Simulation summary

r²SCAN+rVV10 run on TlIn2Br2Cl [I4/mmm] finished: electron DOS effective mass = 0.79 m₀, effective density of states in the conduction band at 300 K = 1.8e+19 cm⁻³, CB1–CB2 separation = 0.37 eV, hole effective mass = 0.35 m₀, hole DOS effective mass = 0.90 m₀, N_v at 300 K = 2.1e+19 cm⁻³
r2SCAN run on Ba₆Y₂Ti₄O₁₇ [P6₃/mmc] finished: electron DOS effective mass = 3.1 m₀, effective density of states in the conduction band at 300 K = 1.4e+20 cm⁻³, CB1–CB2 separation = 0.00 eV, hole effective mass = 2.7 m₀, hole DOS effective mass = 2.8 m₀, N_v at 300 K = 1.2e+20 cm⁻³
r2SCAN run on PbVOF5 [Pbcm] finished: electron DOS effective mass = 21 m₀, effective density of states in the conduction band at 300 K = 2.4e+21 cm⁻³, CB1–CB2 separation = 0.00 eV, hole effective mass = 1.0 m₀, hole DOS effective mass = 2.0 m₀, N_v at 300 K = 7e+19 cm⁻³
r²SCAN+U+rVV10 run on Cs₂NiGeBr₆ [Fm3̄m] finished: electron DOS effective mass = 3.9 m₀, effective density of states in the conduction band at 300 K = 1.9e+20 cm⁻³, energy difference from the first conduction band to the next with the same spin = 0.00 eV, hole effective mass = 0.66 m₀, hole DOS effective mass = 1.4 m₀, N_v at 300 K = 4.2e+19 cm⁻³
r²SCAN+rVV10 run on C10H10N4O [P-1] finished: electron DOS effective mass = 13 m₀, effective density of states in the conduction band at 300 K = 1.2e+21 cm⁻³, CB1–CB2 separation = 0.31 eV, hole effective mass = 7.6 m₀, hole DOS effective mass = 7.3 m₀, N_v at 300 K = 4.9e+20 cm⁻³
r²SCAN+U+rVV10 run on ordered Cs₀.₅Rb₀.₅CoCl₄ [P1̄] finished: electron DOS effective mass = 14 m₀, effective density of states in the conduction band at 300 K = 1.3e+21 cm⁻³, energy difference from the first conduction band to the next with the same spin = 0.00 eV, hole effective mass = 8.0 m₀, hole DOS effective mass = 8.8 m₀, N_v at 300 K = 6.6e+20 cm⁻³
r²SCAN+U run on CaLaCrTiO6 [Pc] finished: electron DOS effective mass = 2.0 m₀, effective density of states in the conduction band at 300 K = 7.3e+19 cm⁻³, energy difference from the first conduction band to the next with the same spin = 0.05 eV, hole effective mass = 4.2 m₀, hole DOS effective mass = 6.3 m₀, N_v at 300 K = 4e+20 cm⁻³
r²SCAN+rVV10 run on C₆H₈O₆U [P1̄] finished: electron DOS effective mass = 34 m₀, effective density of states in the conduction band at 300 K = 5e+21 cm⁻³, CB1–CB2 separation = 0.05 eV, hole effective mass = 22 m₀, hole DOS effective mass = 16 m₀, N_v at 300 K = 1.5e+21 cm⁻³
r2SCAN run on Zn₃GaRhO₆ [R3m] finished: electron DOS effective mass = 0.34 m₀, effective density of states in the conduction band at 300 K = 5e+18 cm⁻³, CB1–CB2 separation = 1.25 eV, hole effective mass = 7.2 m₀, hole DOS effective mass = 7.4 m₀, N_v at 300 K = 5e+20 cm⁻³
r2SCAN run on CrSnSe₂ [P1] finished: electron DOS effective mass = 2.2 m₀, effective density of states in the conduction band at 300 K = 8.2e+19 cm⁻³, energy difference from the first conduction band to the next with the same spin = 0.15 eV, hole effective mass = 0.93 m₀, hole DOS effective mass = 1.3 m₀, N_v at 300 K = 3.7e+19 cm⁻³
r2SCAN run on Rb₂YPuO₄ [P2/m] finished: electron DOS effective mass = 0.84 m₀, effective density of states in the conduction band at 300 K = 1.9e+19 cm⁻³, energy difference from the first conduction band to the next with the same spin = 0.07 eV, hole effective mass = 33 m₀, hole DOS effective mass = 14 m₀, N_v at 300 K = 1.3e+21 cm⁻³
r2SCAN run on LiLa₂ScS₅ [Cmc2₁] finished: electron DOS effective mass = 0.63 m₀, effective density of states in the conduction band at 300 K = 1.3e+19 cm⁻³, CB1–CB2 separation = 0.71 eV, hole effective mass = 1.4 m₀, hole DOS effective mass = 1.4 m₀, N_v at 300 K = 3.9e+19 cm⁻³